First-principles data

DFT-PBEsol predicts that ZnGeO3 (C2/m) has a theoretical bandgap of 1.30 eV. HSE06@PBE predicts that GeSi2 (No. 15) has a theoretical bandgap of 0.95 eV. hybrid DFT (HSE06) gives the ScAlN2 (010) surface (No. 12) (4.5 Å thick film) a theoretical bandgap of 1.26 eV. DFT-PBE predicts that the ferroelectric LiNbO3 (11-20) surface (10.4 Å thick film) has a theoretical bandgap of 3.16 eV. Experiment gives bulk LiNbO3 (ferroelectric, R3c) an optical gap of 3.78 eV (direct, optical absorption). DFT (LDA) predicts that the (110) surface of rock-salt BaS (Fm-3m) (17.8 Å film) has a theoretical bandgap of 1.50 eV. Measurements on bulk BaS (Fm-3m) find a band gap of 4.0 eV. HSEsol gives a (11-20) film of Sb (about 11 Å thick, with As for the outermost Sb) (remark: doubtful: the step to a band edge, which was taken from another method's bands, may not hold here) a theoretical bandgap of 0.15 eV. HSE06+D3(BJ)-ATM gives a free-standing 2D crystal of MoWS4 a theoretical bandgap of 2.32 eV. r²SCAN+rVV10 predicts that the CoNi (11-20) surface (No. 166) (4.9 Å thick film) has a theoretical bandgap of 0.00 eV.